Calculated properties

DFT-r2SCAN run on Ba₂CeO₈ (#121) finished: computed band gap = 2.33 eV
DFT-r2SCAN run on Zr₂YO₅Cl (#14) finished: theoretical density = 5.13 g/cm³, formation energy with respect to competing phases = 29 meV atom⁻¹, cohesive energy per atom = 7.06 eV per atom
r2SCAN, against HSE06's band edges run on Sc₂SeS₂ (#71), hydrogen interstitial finished: donor transition level below the conduction band minimum = 0.37 eV, distance of the deepest charge transition level from the closer band edge = 0.37 eV, acceptor level above the VBM = 1.76 eV, formation energy of H_i⁺ at the VBM = -0.01 eV
DFT-r2SCAN run on La₃O₄ (011̄2) surface (#166) finished: surface energy per unit area = 0.72 J/m^2
DFT-r2SCAN run on Cs3VS4 (Pnma) finished: shear modulus = 6 GPa, Young's modulus = 16 GPa
DFT-r2SCAN run on Ti6Fe5In2 (R-3m) finished: bulk modulus = 114 GPa
HSE06 with spin-orbit coupling run on LaBiOSe2 (P4/nmm) finished: computed band gap = 0.48 eV
DFT-r2SCAN run on Mg₂Gd₂CaSi₃O₁₂ (#142) finished: ΔH_f = -3.35 eV per atom
DFT-r2SCAN run on In2Ti4N3 (R-3m), neutral In vacancy, In-rich finished: ΔE_f = 1.09 eV
DFT-r2SCAN run on Al₅Co₆Y₇ (#26), neutral vacancy on the yttrium sublattice finished: change in net spin moment caused by a single vacancy = 1.12 μ_B
DFT-HSE06 run on WCrYO₆ (#33) finished: computed band gap = 3.55 eV
the study of adsorption in HSE06+D4 (starting from r2SCAN+rVV10's structures) run on PaLi₂Br₆ (101̄0) surface (#162), slab: large finished: ΔE_ads(CO) at the HSE06-D4 level = -0.39 eV
DFT-r2SCAN run on Hf₂ScSrN₄ (#166) finished: bulk modulus = 201 GPa
RPBE run on Zn₃Ni₂Y (303̄1) surface (#191) (remark: on (30−31), next to Ni and Y) finished: DFT-RPBE N₂ dissociation barrier starting from the gas-phase molecule = 0.73 eV, ΔE‡(N₂* dissociation, RPBE) = 1.25 eV, N₂ dissociation TS energy (RPBE) = 0.73 eV
r2SCAN+rVV10 run on copper monotelluride (CuTe) (#186) finished: bulk modulus = 63 GPa
HSE06+D3 run on Ge₃Se₅F₂ (#20) finished: net magnetic moment μ = 0.00 μB/atom
DFT-r2SCAN run on Ni₄NdB (#74) finished: bulk modulus = 165 GPa
r2SCAN+U run on strontium nickelate (SrNiO₃) (#166) finished: cell volume per atom = 11.6 A^3/atom
DFT-r2SCAN run on ScH₂Br (#29) finished: cell volume per atom = 16.0 A^3/atom
DFT-r2SCAN run on TiVRe10N6 (P3m1) finished: shear modulus = 239 GPa, Young's modulus = 596 GPa
DFT-r2SCAN run on Zn₇Mg₂₄PbO₃₂ (#221) finished: shear modulus = 108 GPa, Young's modulus = 265 GPa
r2SCAN+U run on VTiMgO₄ (001) surface (#91) finished: surface energy per unit area = 1.53 J/m^2
DFT-r2SCAN run on CdSnO₄H₂ (010) surface (#8) finished: surface energy per unit area = 1.31 J/m^2
DFT-r2SCAN run on Cu₃SbTe₄ (#215) finished: ΔH_f = -0.09 eV per atom
DFT-PBEsol run on Ga₃CdY₂Ge (#164) finished: ΔH_f = -0.58 eV per atom
DFT-r2SCAN run on RhPd₂SbTe₂ (011) surface (#62) finished: surface energy per unit area = 0.57 J/m^2
DFT-r2SCAN run on VNi12CuZn2 (P4/mmm), (001) surface finished: surface energy per unit area = 2.20 J/m^2
DFT-r2SCAN run on Zr2NbGe2 (Immm) finished: net magnetic moment μ = 0.00 μB/atom
DFT-r2SCAN run on NbTa₁₅CuAg₁₅O₄₈ (001) surface (#1) (remark: may be polar) finished: surface energy per unit area = 1.08 J/m^2
r2SCAN+rVV10 run on In8CAs7S31F (P1), (010) surface finished: surface energy per unit area = 0.30 J/m^2
DFT-r2SCAN run on Al₈ZnPt₅Ni₅Hf (120) surface (#82) (remark: on (120), C next to Hf, H to Hf and Ni) finished: dissociative adsorption barrier of gas-phase CH₄ (r2SCAN) = 0.47 eV, r²SCAN barrier height ΔE‡ for dissociating adsorbed CH₄ = 0.83 eV, E_TS(CH₄ dissociation, r²SCAN) = 0.47 eV, r2SCAN energy of CH₄ fragments coadsorbed on neighboring sites = -0.13 eV
DFT-r2SCAN run on ordered WTe₀.₅Se₁.₅ (#194) finished: theoretical density = 8.72 g/cm³, formation energy with respect to competing phases = 19 meV atom⁻¹, cohesive energy per atom = 4.77 eV per atom